Simulation summary

crystal	space group	system	method	remark	surface energy σ [J m-2]
NbTiN2	P3m1	(11-20) surface, 8.0-Å-thick slab	r2SCAN	doubtful: it includes the strain energy of another functional's geometry	1.34